DFT results

Task: estimate the PBEsol with a finer k-mesh on r²SCAN+rVV10 geometries result for a shorted metal-ferroelectric-metal structure of Pca2_1 Hf0.5Zr0.5O2(001) with Pt(110) as top and bottom electrodes (8 cation planes thick, ordered alloy, fcc Pt strained to fit the film, abrupt single-domain model, polarization counted from cubic fluorite, polarized from bottom to top, with one O moved from the film's outermost layer into the electrode at the top interface, one per 79 Å², neutral cell) (remark: not checked against measurements; the electrode is strained by up to 5.7%; an electrode reconstructed; the defect is spread over several sites; includes a change in the film far from the defect; includes the electrode's rearranging; an unfinished lab check has two electrodes in the wrong order).
Answer: energy cost of moving the O atom from the film into the electrode 2.95 eV

Task: estimate the LDA on r²SCAN+rVV10 geometries result for a (001)-oriented polar orthorhombic Hf0.5Zr0.5O2 film (space group Pca2_1) between two short-circuited CoAl(110) electrodes (8 cation planes thick, ordered alloy, CsCl-type CoAl strained to fit the film, abrupt single-domain model, polarization counted from cubic fluorite, polarized from bottom to top, with one O moved from the film's outermost layer into the electrode at the bottom interface, one per 79 Å², neutral cell) (remark: not checked against measurements; the electrode is strained by up to 6.9%; an unfinished lab check has two electrodes in the wrong order).
Answer: energy cost of moving the O atom from the film into the electrode 3.12 eV

Q: What does LDA on r²SCAN+rVV10 geometries give for a shorted capacitor of polar (Pca21) Hf0.5Zr0.5O2 (001) between Si-ended WSi2(001) electrodes (8 cation planes thick, ordered alloy, tetragonal WSi2 strained to fit the film, abrupt single-domain model, polarization counted from cubic fluorite, polarized from bottom to top, with one O moved from the film's outermost layer into the electrode at the top interface, one per 53 Å², neutral cell) (remark: not checked against measurements; an unfinished lab check has two electrodes in the wrong order)?
A: The energy cost of moving the O atom from the film into the electrode is 3.86 eV.

Q: What does RPBE on r²SCAN+rVV10 geometries give for a shorted metal-ferroelectric-metal structure of Pca2_1 Hf0.5Zr0.5O2(001) with Ir(110) as top and bottom electrodes (8 cation planes thick, ordered alloy, fcc Ir strained to fit the film, abrupt single-domain model, polarization counted from cubic fluorite, polarized from bottom to top, with one O moved from the film's outermost layer into the electrode at the top interface, one per 79 Å², neutral cell) (remark: not checked against measurements; an electrode reconstructed; the defect is spread over several sites; an unfinished lab check has two electrodes in the wrong order)?
A: The energy cost of moving the O atom from the film into the electrode is 4.21 eV.